Simulation summary

Sr2SeBr2, Te substituting for Br in a sheet, sublattice concentration 1/14 | HSE03 (remark: doubtful: differences from other cells or methods may come from unequal k-meshes, smearings or other settings) | largest spin moment on one atom 0.557 μB
Ca4SmB3O10 (Cm), Sr substituting for Ca (site 1 of 2), sublattice concentration 1/8 | r2SCAN (remark: doubtful: the cells may be in different spin or electronic states, so their differences needn't come from the stated change) | largest spin moment on one atom 4.855 μB